{"compound": "formation of MoO* and Br* from MoOBr* on the Mo/N-terminated β-Mo2N(001) slab", "method": "harmonic transition-state theory on RPBE//rev-vdW-DF2", "remark": "the saddle has no imaginary mode on a rigid slab", "log₁₀ of the forward rate constant kf (s⁻¹) at 200 °C": 3.9, "log₁₀ of the forward rate constant kf (s⁻¹) at 300 °C": 5.5, "log₁₀ of the forward rate constant kf (s⁻¹) at 400 °C": 6.6, "log10 of the reverse rate constant in s⁻¹ at 300 °C, per site at unit coverages": 12.2}